First-principles data

crystal; symmetry; theory; calculated band gap [eV]
tetragonal B4P2AsSb; P-4m2; HSE; 1.38